Simulation summary

When an In atom (bonded to 5 O; 2.62 Å from the defect) at an O vacancy holding two H (charge +2; as one H on metal and a hydroxyl; the missing O was bonded to 2 In and 2 Zn; nearest metals Zn at 1.9 Å, Zn at 2.0 Å, In at 2.3 Å, In at 2.7 Å and Ga at 3.5 Å) in underdense amorphous InGaZnO4 of density 5.24 g/cm³ is calculated with LAK on r2SCAN geometries (remark: such values missed their lab check, which had only other elements; a learned potential made the glass; the sign means little, as η is near 1), the quadrupole coupling constant C_Q of ¹¹⁵In is -388 MHz.